hexagonal SrO2 (strontium peroxide) (No. 187), wavelength: 589 / HSE06 with independent particles, at 589 nm / index of refraction at λ = 589 nm (HSE06, if hν is below the direct bandgap): 1.68 / refractive-index anisotropy Δn at 589 nm from the HSE06 electronic structure (when below the direct energy gap): 0.176
tetragonal SnCa2S4 (No. 81), wavelength: 589 / HSE06 with independent particles, at 589 nm / index of refraction at λ = 589 nm (HSE06, if hν is below the direct bandgap): 2.19 / refractive-index anisotropy Δn at 589 nm from the HSE06 electronic structure (when below the direct energy gap): 0.128